First-principles data

With PBE0, we obtain for GdCd<sub>4</sub>O(BO<sub>3</sub>)<sub>3</sub> [Cm] a lattice constant a of 7.940 Å, a lattice constant b of 15.750 Å, a lattice constant c of 3.533 Å and a cell angle β of 100.27 degrees.